Calculated properties

At the r²SCAN ΔSCF on r²SCAN+rVV10 geometries level, a surface Mo atom (bonded to 10 Mo, and to Mo and Cl of the adsorbate; 0.1 Å above the adsorbate-free surface's top heavy atom; one of 2 alike) beside reacted MoOCl4 (split into ClMoO (on Mo) and 3 × Cl (on Mo)) on bare Mo(110) (coverage 0.89 per nm²) (remark: its lab check passed, but had no case like this; other products may be lower) shows a Mo 3d5/2 core-level binding energy relative to EF (calibrated against one experimental peak) of 227.85 eV, a Mo 3d5/2 binding energy shift relative to the substrate peak of -0.05 eV, an initial-state part of BE(Mo 3d5/2) − BE(substrate Mo 3d5/2) of 0.02 eV and a Mo 3d5/2 final-state shift vs. the substrate line of -0.07 eV.